Crystal & Space group & Case & Functional & Bader charge of Ti (in the lowest state) [e] & Magnetic moment of Ti (in the lowest state) [μB] & Relaxation volume (in the lowest state) [Å³] & Shortest Ti-Si distance (in the lowest state) [Å] & Shortest Ti-Pd distance (in the lowest state) [Å] \\
\hline
palladium silicide Pd2Si & P-62m, no. 189 & vacancy-assisted Ti migration, on the Pd sublattice, in a pair with one Pd vacancy & r2SCAN meta-GGA & 1.47 & 0.6 & -3.9 & 2.74 & 2.77 \\